{"compound": "ZnAu4Y5", "space_group": "P4/mmm", "method": "r2SCAN", "plasma energy [eV]": 4.52, "Fermi velocity vF (rms) [×10⁵ m/s]": 5.75, "bulk resistivity × electron mean free path [×10⁻¹⁶ Ω m²]": 14.5, "minimum unscreened plasma frequency [eV]": 3.84, "ωp,max [eV]": 4.83, "resistivity × MFP along the best axis [×10⁻¹⁶ Ω m²]": 12.5}
{"compound": "Rh3Co3Mo2", "space_group": "Amm2", "method": "r2SCAN", "plasma energy [eV]": 2.52, "Fermi velocity vF (rms) [×10⁵ m/s]": 2.03, "bulk resistivity × electron mean free path [×10⁻¹⁶ Ω m²]": 19.7, "minimum unscreened plasma frequency [eV]": 2.23, "ωp,max [eV]": 2.96, "resistivity × MFP along the best axis [×10⁻¹⁶ Ω m²]": 13.7}